nickel germanate [Fd-3m], under 4 GPa pressure; PET-OMat-S (machine-learned potential) (remark: without LO-TO splitting); top zone-centre optical mode: 726 1/cm
HfPdCuSn [F-43m]; PET-MAD-S 1.6 (machine-learned potential) (remark: without LO-TO splitting); top zone-centre optical mode: 158 1/cm
VFeF6 [R-3], -2% (0001) biaxial strain; MACE-MPA-0 (machine-learned potential) (remark: without LO-TO splitting); top zone-centre optical mode: 514 1/cm
Nb2Ni4Al3Ge3 [I4/mmm], under 5 GPa pressure; DFT (r2SCAN) (remark: without LO-TO splitting); top zone-centre optical mode: 350 1/cm